Calculated properties

crystal & symmetry & case & functional & remark & CBM effective mass [m_e] \\
\hline
K2AlGaSe4 & C2 & - & r²SCAN & - & 0.30 \\
triclinic K$_2$Sn$_4$SeS$_7$ & #1 & - & GGA-PBEsol & - & 0.81 \\
triclinic Th$_2$Pb$_2$IBr$_{11}$ & #1 & - & r²SCAN & doubtful & 1.28 \\
monoclinic Rb$_2$PbSnGeSe$_4$ & #8 & - & r²SCAN & - & 0.37 \\
monoclinic Be$_3$Se$_2$S & #12 & - & r2SCAN+D3(BJ) & doubtful & 0.50 \\
trigonal CaGeSeO$_6$ & #149 & - & MS0 & - & 0.55 \\
trigonal MgCdZn$_2$Te$_4$ & #156 & - & GGA-PBEsol & - & 0.10 \\
monoclinic In$_3$AlGaPAs$_4$ & #5 & - & GGA-PBEsol & doubtful: the gap is so narrow that the bands may be inverted & 0.03 \\
monoclinic HfS$_2$Cl$_2$ & #12 & - & DFT-LDA & doubtful & 1.18 \\
monoclinic Bi$_2$Sb$_4$Se$_3$Te$_6$ & #8 & sheet, 1 layer & r2SCAN+D3(BJ) & - & 0.11 \\
SrGeF6 & R-3m & - & BEEF-vdW & - & 0.62 \\
trigonal Rb$_3$RhF$_6$ & #164 & - & HLE17 & doubtful & 7.47 \\
Li3AcBi2 & P-3m1 & - & HSE & - & 0.26 \\
trigonal Li$_6$SnSi$_2$F$_{18}$ & #143 & - & GGA-PBEsol & - & 1.54 \\
half-Heusler HfPtPb & #216 & - & GGA-PBEsol & - & 0.71 \\
monoclinic LaTl$_2$BiSe$_4$ & #10 & - & GGA-PBEsol & - & 0.18 \\